| Crystal | Symmetry | Case | Functional | Remark | Result |
|---|---|---|---|---|---|
| Si2ON2 (disilicon dinitride oxide) | Cmc2_1 | magnesium interstitial defect, with the pure elements as reservoirs | rev-vdW-DF2 with HSE06 band edges | a lower state may be missing; an unsure finite-size correction; not checked against measurements | defect formation energy at mid-gap 0.99 eV; ground-state defect charge for EF − EV = Eg/2 2 e |
| one S dopant at a first-layer Ir lattice site of the Ir(111) slab | - | S relaxes off the site | rev-vdW-DF2 | this method missed its lab check on pure metals | energy to replace one iridium atom with sulfur, using gaseous H2S minus H2 as the source and solid iridium as the sink -0.31 eV; segregation energy relative to the equivalent site 4.4 Å below the surface (negative if this site is favored) -2.62 eV |
| H-covered AlN(0001) surface | - | reaction NH2(g) + H* → NH3(g) (abstraction by a radical) at a surface Al atom, H on three top atoms in four, 1.00 nm² cell | RPBE//r2SCAN+rVV10 | r2SCAN+rVV10 missed its lab check on barriers; no saddle was found | overall reaction barrier, maximum energy rise from any state to a subsequent state, including product desorption 1.91 eV |
| hydroxylated monoclinic HfO2(-111) surface with terminal and bridging OH densities of 2.3 and 2.3 nm⁻², respectively | - | reaction O-H* + O-ZnEt* → (O)2Zn* + C2H6 (later ligand exchange; following O-H* + ZnEt2 → O-ZnEt* + C2H6; the grafted Zn is bonded to one O and one OH of the surface), 1.31 nm² cell | transition-state theory on RPBE//r2SCAN+rVV10 | r2SCAN+rVV10 missed its lab check on barriers | log₁₀ of the first-order rate constant for barrier crossing at 100 °C, in s⁻¹ -10.9; log₁₀ of the first-order rate constant for barrier crossing at 200 °C, in s⁻¹ -6.0; log₁₀ of the first-order rate constant for barrier crossing at 300 °C, in s⁻¹ -2.8; log₁₀ of the first-order rate constant for barrier crossing at 400 °C, in s⁻¹ -0.5 |
| gas-phase reaction SrCp2 → SrCp + Cp | - | - | a collision-limit estimate on r2SCAN-D4//PBE0-D3(BJ) | not checked against measurements | upper limit of log10 k∞ (k∞ in s⁻¹) at 200 °C -20.8; upper limit of log10 k∞ (k∞ in s⁻¹) at 300 °C -13.9; upper limit of log10 k∞ (k∞ in s⁻¹) at 400 °C -9.0 |
| 1H-WS2 monolayer, free-standing, with one top-side S point vacancy and one Ca atom | - | - | r2SCAN+rVV10 | this method missed its lab check | binding energy at the most stable site, relative to the free atom (positive = bound) 3.66 eV; ETS (through-sheet penetration, free atom = 0) 5.10 eV; relative energy of the deepest site (zero: Ca atom in its bulk) -1.43 eV; energy relative to bulk Ca at the transition state for passing through 7.33 eV; energy of the most strongly bound site measured from the adatom state on the pristine sheet -2.45 eV; energy at the top of the pass-through path measured from the adatom state on the pristine monolayer 6.31 eV |
| SiGe | F-43m | knocked-on silicon atom, bonded to 4 Ge, 144-atom cell at 0 K, kicked about 3° off [111], 3° from pointing at a bonded neighbour, on a line that passes 0.1 Å from the Ge atom 2.4 Å ahead | r2SCAN molecular dynamics | - | maximum excursion d_max of the primary knock-on atom (PKA) following a recoil of 6.91 eV 1.32 Å; maximum excursion d_max of the primary knock-on atom (PKA) following a recoil of 8.29 eV 1.59 Å; maximum excursion d_max of the primary knock-on atom (PKA) following a recoil of 9.95 eV 1.86 Å; maximum excursion d_max of the primary knock-on atom (PKA) following a recoil of 11.9 eV 2.11 Å; maximum excursion d_max of the primary knock-on atom (PKA) following a recoil of 14.3 eV 2.36 Å; maximum excursion d_max of the primary knock-on atom (PKA) following a recoil of 15.7 eV 3.18 Å |
| W (wolfram) | Im-3m | isolated [100] nanowire with a diameter of 0.62 nm, made, 6 atoms per repeat, 300 K, current along the wire | PBEsol + non-self-consistent spin-orbit coupling on rescaled r2SCAN geometries | not checked against measurements; very sensitive to the Fermi level | ballistic conductance 3.47 G₀; Sharvin conductance per unit cross section GSh/A 0.899 ×10¹⁵ S/m²; ballistic conductance per unit area relative to bulk 1.01; CRTA conductivity divided by the bulk value at identical τ 0.327 |
| gaseous Co(MeCp)2 | - | name: bis(methylcyclopentadienyl)cobalt | ωB97M-V without VV10//ωB97X-D3(BJ) | not checked against measurements | mean static electronic polarizability ⟨α⟩ 22.5 Å3 |
| gas-phase reaction YBr3 + NH3 → YBr2(NH2) + HBr | - | - | ωB97M(2)//PBE0-D3(BJ) | not checked against measurements | 298 K reaction enthalpy 113.2 kJ/mol |
| rock salt titanium mononitride | - | tungsten–vacancy pair moving on the titanium sublattice, path: the lowest for long-range travel | GGA-PBEsol | a rival form or path lies close; not checked against measurements | volume of migration, defined as +∂Em/∂p 7.1 Å3; rate of change of the diffusion barrier with equibiaxial tensile strain in the (001) plane, lowest value over orientations -404 meV/%; biaxial strain sensitivity of the activation energy for migration, (001) plane, tension positive, signed maximum over orientations -116 meV/%; minimum strain derivative of the migration barrier over orientations, uniaxial stress along [100] (tensile strain positive) -168 meV/%; upper limit over orientations of the slope of hopping barrier versus tensile strain, uniaxial loading along [100] 71 meV/% |
| α-quartz silicon dioxide | P3_221 | platinum interstitial defect, net spin 1 μB at charge +1 and 0 μB at charge 0 | r²SCAN | such barriers missed their lab check, and real ones can be far lower | ΔEb for electron capture, q = +1 (classical, from potential energy curves along the configuration coordinate) 1.95 eV; Marcus barrier height for electron trapping at the defect with charge +1 0.87 eV; ΔEb for hole capture, q = 0 (classical, from potential energy curves along the configuration coordinate) 0.35 eV; Marcus barrier for hole capture in charge state 0 0.15 eV |
| TaP (tantalum monophosphide) | I4_1md | free-standing (001) slab, 2.28 nm thick,, 16 atomic layers, unlike faces with the top one Ta-terminated, 300 K, current along the less conductive in-plane <100> axis | PBEsol + non-self-consistent spin-orbit coupling on rescaled r2SCAN geometries | not checked against measurements; functionals differ widely on its moments | width-normalised ballistic conductance for a chemical potential shift of -0.2 eV 11.2 G₀/nm; width-normalised ballistic conductance for a chemical potential shift of -0.1 eV 9.57 G₀/nm; width-normalised ballistic conductance for a chemical potential shift of +0.1 eV 7.08 G₀/nm; width-normalised ballistic conductance for a chemical potential shift of +0.2 eV 5.73 G₀/nm |
| first transition state for H3PO4-assisted hydrolysis of the Si–N bond in Si(NH2)3-NHSi(CH3)3 (SiCN cluster model) in aqueous solution | - | 3 further explicit waters, etchant at 1 mol/L, associative path; at this point: Si-O forms | ωB97M-V/SMD//B3LYP-D4 | - | Wiberg bond order (WBO) of the silicon–nitrogen bond to the leaving group 0.80; IAO charge on the central Si atom 1.73 e; leaving N atom charge (IAO) -1.19 e; Wiberg bond index of the forming Si–O bond 0.21 |
| amorphous In-Ga-Zn oxide (In:Ga:Zn = 2:2:1) | - | O atom (bonded to 2 In, 1 Ga and 1 Zn; 2.66 Å from the defect) at interstitial H (charge -1; as H on metal; nearest metals In at 1.7 Å, Ga at 2.5 Å, Ga at 2.6 Å, Ga at 3.3 Å and Ga at 3.3 Å) | r²SCAN | not checked against measurements; a learned potential made the glass; the structure isn't a minimum in HSE06; usually not the lowest form at this charge; without the cell's charged background, about 0.2 eV higher per unit of positive charge; with the core hole its sign may differ | initial-state O 1s core-level binding energy shift relative to the O average in the defect-free film 0.06 eV; change in the atom's initial-state O 1s binding energy on introducing the defect -0.55 eV |
| cyclo[CH2CH2CH2CH2CH2CH2CH2CH]* → cyclo[CH2CH2CH2CH2CH2CH2CHCH]* + H* on Rh(111) | - | - | r2SCAN+rVV10//rev-vdW-DF2 | not checked against measurements; the slab's lower magnetic state isn't used | ΔE_rxn (species adsorbed separately) -0.62 eV |